When the Mn-Au compound MnAu2 (No. 139) (external pressure of 5 GPa) is calculated with PBEsol, the computed band gap is 0.00 eV.